Crystal & Symmetry & Case & Method & Remark & Result & measured \\
\hline
Pb2TaO4 & I4/mmm & - & DFT-r2SCAN & - & ρ_calc 10.27 g/cm3; mean nearest-neighbour (NN) spacing 2.142 Å; lattice parameter a 3.982 Å; c-axis lattice parameter 13.44 Å; average nearest-neighbor distance at the 9-coordinate Pb site 2.856 Å & - \\
Fe7Ni & I4/mmm & - & DFT-PBEsol & - & elastic stiffness coefficient c44 120.0 GPa; isotropic Poisson ratio (VRH) 0.275; polycrystalline longitudinal elastic wave velocity vl 5.796 km s⁻¹; isotropic aggregate VS 3.230 km s⁻¹; elastic-constant Debye temperature TD 481.3 K & - \\
C2H6N10O2 & P-1 & - & r2SCAN+D3(BJ) & - & minimum optical phonon frequency ω_min at the Γ point (imaginary modes negative) 65.53 cm-1 & - \\
Cu3Ni3Sc2 & R32 & - & MACE-MPA-0 (machine-learned potential) & - & cell volume per atom 14 Å3/atom & - \\
Ag4Ba2InSi3 & P-4m2 & - & LAK & - & cell volume per atom 24 Å3/atom & - \\
Cs3GaF6 & I4/mmm & - & DFT-PBEsol & - & lowest photon energy hν with α ≥ 10 μm⁻¹ 7.037 eV; reflectance at 589 nm 5.204 %; n(589 nm) 1.591; k at 589 nm 0.000; n(193 nm) 1.852; k at 193 nm 0.086 & - \\
Fe9Se10 & P-1 & - & DFT-r2SCAN & - & net magnetization 1.6 μ_B/atom & - \\
BeMg3S2Se2 & R3m & -2.25% biaxial strain in the (10-10) plane, other dimensions held & DFT-r2SCAN & doubtful & effective mass of electrons 0.42 mₑ & - \\
F6NbSr & Fm-3m & - & DFT (LDA) & without LO-TO splitting & top zone-centre optical mode 672 cm-1 & - \\
RuZn7 & Fm-3m & +1% uniaxial strain along [001] & PET-MAD-S 1.6 (machine-learned potential) & - & cell volume per atom 14 Å3/atom & - \\
CsSr2BiO5 & Immm & on the lattice of RbSr2BiO5 & LAK & doubtful & hole effective mass (harmonic mean over directions) 2.710 mₑ & - \\
Ge8NbV3 & Immm & - & DFT-PBEsol & - & formation enthalpy -0.3 eV per atom & - \\
AlAuIn5N7 & R3m & on the lattice of In5GaAlN7 & DFT-r2SCAN & - & DOS near EF (about ±0.4 eV) 0.194 states/eV per atom & - \\
wurtzite zinc selenide & P6_3mc & +1.5% uniaxial strain along [11-20] & DFT-r2SCAN & - & calculated Eg^dir 1.863 eV & unstrained ZnSe (wurtzite, P63mc): band gap = 2.8 eV \\
As3Cd2CsMg2 & Pmmm & - & DFT-r2SCAN & - & cell volume per atom 27 Å3/atom & - \\
C4H3BrN2 & P21/c & at 2 GPa & PET-OMat-S+D3(BJ) (machine-learned potential) & without LO-TO splitting & top zone-centre optical mode 3143 cm-1 & - \\
Ca3Mg2Au2P4 & P-3m1 & +1.2% shear strain between [0001] and [1-100] & DFT-PBEsol & - & strain energy Es 0.354 meV/atom; shearing stress 0.453 GPa & - \\
AuMn3N & P-4m2 & +3% biaxial strain in the (110) plane & DFT-r2SCAN & - & reflectance at 589 nm 47.95 %; n(589 nm) 2.453; n(193 nm) 1.635; k at 193 nm 1.889 & - \\
Al8C2OS7 & Cm & -1.5% biaxial strain in the (010) plane & DFT-HSE06 & - & calculated band-gap energy 3.1 eV & - \\
Cu7V & Fm-3m & - & DFT-r2SCAN & - & DOS near EF (about ±0.2 eV) 0.435 states/eV per atom; electron spin polarization in an energy window around EF -3.11 %; largest local magnetic moment (spin contribution) 2.285 μB & - \\
Mn4N & Pm-3m & -1.6% uniaxial strain along [111] & MACE-MPA-0 (machine-learned potential) & - & strain energy Es 1.988 meV/atom; longitudinal stress in uniaxial tension (+) or compression (−) -3.797 GPa & - \\
As2BiCa4Mg2Sb & Cm & +1% uniaxial strain along [001], other dimensions held & DFT-r2SCAN & - & effective mass of electrons 0.34 mₑ & - \\
Al2NiPt2Ru3 & P4/mmm & +1.8% shear strain between [001] and [110] & DFT-r2SCAN & - & DOS near EF (about ±0.2 eV) 0.921 states/eV per atom; strain energy Es 2.338 meV/atom; shearing stress 3.103 GPa & - \\
Ba3Ti2O7 & Imm2 & -3% biaxial strain in the (010) plane & DFT-PBEsol & - & cell volume per atom 13 Å3/atom & - \\